First-principles data

crystal, symmetry, system, method, remark, result
trigonal YPtPdIn, P-3m1, "neutral yttrium-on-indium antisite (YIn) (next to 6 Pd), 32-atom simulation cell", MGGAC, -, density of states within about 0.4 eV of the Fermi energy 0.501 states/eV per atom
monoclinic Pt4Ag, C2/m, "(110)-oriented surface, 7.8 Å slab", vdW-DF-cx, -, vacuum work function 5.29 eV
orthorhombic La5Si2Sb, Fmmm, "neutral antimony monovacancy (VSb), 32-atom cell, μi = μi(pure element)", r2SCAN meta-GGA, "doubtful: the cells may differ in a second way, such as a distortion that only some of them made, so their differences needn't come from the stated change", defect formation enthalpy ΔHf 4.19 eV
orthorhombic KRbCdCl2Br2, Cmcm, -, MS1, -, ΔH_mix relative to Rb2CdCl2Br2 (I4/mmm) and K2CdCl2Br2 (I4/mmm) 1.426 meV atom⁻¹
triclinic CsPH, P1, "barium on the cesium site (BaCs) (10-fold site), 1 of 12 replaced", r2SCAN meta-GGA, -, substitution energy 0.13 eV
hexagonal HfZrCTe, P63mc, -, HSE06 hybrid DFT, -, density of states within about 0.4 eV of the Fermi energy 0.213 states/eV per atom
Mg6Ir2Ag, P-3m1, -, DFT (PBEsol), -, volume per atom 16.9 Å³/atom
tetragonal YFePd6, P4/mmm, "neutral iron monovacancy (VFe), 32-atom simulation cell", DFT (PBEsol), -, density of states within about 0.4 eV of the Fermi energy 0.824 states/eV per atom; degree of spin polarisation around EF -10.14 %; total magnetization of the cell 12.34 μ_B; highest spin magnetic moment among all atomic sites 3.380 μ_B
trigonal Li2UN2, P-3m1, "carbon on the nitrogen site (CN), 1 of 18 replaced", DFT (PBEsol), -, substitution energy 2.31 eV
Zr2VCo3, P63/mmc, "(10-10) surface, 4.3 Å film", DFT (PBEsol), -, vacuum work function 3.66 eV
tetragonal CrMnAl, I4mm, -, HISS, -, density of states within about 0.2 eV of the Fermi energy 0.408 states/eV per atom; average Fermi velocity 3.806 10⁵ m/s
rhombohedral VB3, R-3m, -, PET-MAD-S 1.6 (machine-learned potential), -, compression modulus 246 GPa
tetragonal Ti5Se4, I4/m, -, DFT-LDA, -, density of states within about 0.2 eV of the Fermi energy 0.761 states/eV per atom
ilmenite NiTiO3, -, "(11-20)-oriented surface, 7.5 Å slab", r2SCAN+rVV10, not the ground state; doubtful: it includes the strain energy of another functional's geometry, surface energy per unit area 1.81 J/m2
Sr2MgAg, P4/mmm, -, PET-OMat-S (machine-learned potential), -, compression modulus 24 GPa
tetragonal Zr6MoRh, I4/mmm, -, HISS, -, calculated energy band gap 0.00 eV
monoclinic Sc3Ti2TaN6, C2/m, "niobium on the titanium site (NbTi), 1 of 6 replaced", HSE06 hybrid DFT, doubtful: it includes the strain energy of another functional's geometry, substitution energy 1.35 eV
triclinic Ru3Ir2Cu2Al3, P-1, "neutral aluminum monovacancy (VAl) (8-fold site), 30-atom cell, μi = μi(pure element)", r2SCAN meta-GGA, -, defect formation enthalpy ΔHf 4.39 eV
Mg2La, P63/mmc, -, r2SCAN+SOC, -, density of states within about 0.4 eV of the Fermi energy 0.964 states/eV per atom
tetragonal Cs2GeF2Cl4, I4/mmm, "aluminum on the germanium site (AlGe), 1 of 4 replaced", DD-PBE0, doubtful, total magnetization of the cell 1 μ_B
rhombohedral Al2AsSb, R-3m, "neutral hydrogen at an interstitial site (H_{i}), 28-atom simulation cell", r2SCAN meta-GGA, -, density of states within about 0.4 eV of the Fermi energy 0.310 states/eV per atom
trigonal CaMg6Y2, P-31m, "neutral magnesium monovacancy (VMg), 54-atom simulation cell", DFT (PBEsol), -, density of states within about 0.4 eV of the Fermi energy 0.848 states/eV per atom
tetragonal GeSi3, I-42d, -, r2SCAN meta-GGA, -, volume per atom 20.7 Å³/atom
trigonal Y3PtGa3Sn2, P31m, "neutral carbon at an interstitial site (C_{i}), 27-atom simulation cell", r2SCAN meta-GGA, -, density of states within about 0.4 eV of the Fermi energy 0.387 states/eV per atom